First-principles data

crystal, system, functional, remark, thermochemical threshold energy at 0 K [eV]
gas-phase dissociative electron attachment e⁻ + TeCl(OiPr) → Te(OiPr)⁻ + Cl, -, B2GP-PLYP-D3(BJ)//ωB97X-D3(BJ), not checked against measurements, 0.86
formation of the AsHBr⁺/H⁻ ion pair in electron collisions with free AsH2Br molecules, -, r2SCAN-D4//ωB97X-D3(BJ), not checked against measurements, 11.04
formation of the Al(NiPr2)⁺/H⁻ ion pair in electron collisions with free AlH(NiPr2) molecules, -, r2SCAN-D4//ωB97X-D3(BJ), not checked against measurements, 8.42
gas-phase dissociative ionization e⁻ + TiMe4 → TiMe3⁺ + CH3 + 2 e⁻, -, B2GP-PLYP-D3(BJ)//ωB97X-D3(BJ), not checked against measurements, 9.59
gas-phase reaction e + TiO → O⁺ + Ti + 2e, -, ωB97M-V//ωB97X-D3(BJ), not checked against measurements; a ground state's spin is unsure, 20.29
the gas-phase dissociative electron attachment e⁻ + MoCp2F → MoCpF⁻ + Cp, -, B2GP-PLYP-D3(BJ)//ωB97X-D3(BJ), not checked against measurements; spin-contaminated, 2.98
the gas-phase dissociative ionization e⁻ + MnCl2 → MnCl⁺ + Cl + 2 e⁻, -, r2SCAN-D4//ωB97X-D3(BJ), not checked against measurements, 12.44
the gas-phase dissociative ionization e⁻ + GaHMeCl → GaMeCl⁺ + H + 2 e⁻, -, PBE0-D3(BJ)//ωB97X-D3(BJ), not checked against measurements, 10.16
electron-impact cracking of Mo(C6H6)(CO)3 gas to Mo(CO)3⁺ + C6H6 + 2e⁻, -, ωB97M-V//ωB97X-D3(BJ), not checked against measurements, 10.36
gas-phase dissociative ionization e⁻ + Sc(OMe) → Sc⁺ + OCH3 + 2 e⁻, -, B2GP-PLYP-D3(BJ)//ωB97X-D3(BJ), not checked against measurements; spin-contaminated, 10.99
the gas-phase dissociative electron attachment e⁻ + CHClI2 → CClI2⁻ + H, -, r2SCAN-D4//ωB97X-D3(BJ), not checked against measurements, 1.36
gas-phase dissociative ionization e⁻ + BH(OEt) → B(OEt)⁺ + H + 2 e⁻, -, B2GP-PLYP-D3(BJ)//ωB97X-D3(BJ), not checked against measurements, 11.00
gas-phase dissociative ionization e⁻ + SnCl2(OtBu) → SnCl2⁺ + OtBu + 2 e⁻, -, PBE0-D3(BJ)//ωB97X-D3(BJ), not checked against measurements, 11.22
Ca–O bond cleavage on electron attachment to gas-phase CaO giving O⁻ and neutral Ca, -, B2GP-PLYP-D3(BJ)//ωB97X-D3(BJ), not checked against measurements, 2.48
the gas-phase dissociative ionization e⁻ + SbCl2(SMe) → SbCl2 + SMe⁺ + 2 e⁻, -, ωB97M-V//ωB97X-D3(BJ), not checked against measurements, 11.69
the gas-phase dissociative ionization e⁻ + TiF4(AsH3) → TiF3(AsH3)⁺ + F + 2 e⁻, -, PBE0-D3(BJ)//ωB97X-D3(BJ), not checked against measurements, 12.72
gas-phase dissociative ionization e⁻ + tBuBr → CH3CBr(CH2)CH3 + H⁺ + 2 e⁻, parent molecule: tert-butyl bromide, PBE0-D3(BJ)//ωB97X-D3(BJ), -, 17.70
gas-phase dissociative electron attachment e⁻ + IrCp(PMe3) → Ir(PMe3)⁻ + Cp, -, ωB97M-V//ωB97X-D3(BJ), not checked against measurements; a ground state's spin is unsure, 3.38
the gas-phase ion-pair formation e⁻ + ReBr3 → ReBr2⁺ + Br⁻ + e⁻, -, ωB97M-V//ωB97X-D3(BJ), not checked against measurements, 8.16
gas-phase dissociative electron attachment e⁻ + BCl(NEtMe) → B(NEtMe) + Cl⁻, -, ωB97M-V//ωB97X-D3(BJ), not checked against measurements, 0.06
DEA reaction of an isolated As(CF3) molecule yielding As⁻ and neutral CF3, -, CCSD(T)//ωB97X-D3(BJ), not checked against measurements, 1.52
the gas-phase dissociative electron attachment e⁻ + Ru(chd) → Ru⁻ + chd, "chd: 1,3-cyclohexadiene", PBE0-D3(BJ)//ωB97X-D3(BJ), not checked against measurements; an atom's spin-orbit lowering may be too small, 1.47
gas-phase dissociative ionization e⁻ + AlH(OMe) → AlH⁺ + OCH3 + 2 e⁻, -, r2SCAN-D4//ωB97X-D3(BJ), not checked against measurements, 11.57
the gas-phase dissociative ionization e⁻ + InCl(OH)2 → In(OH)2 + Cl⁺ + 2 e⁻, -, CCSD(T)//ωB97X-D3(BJ), not checked against measurements, 16.69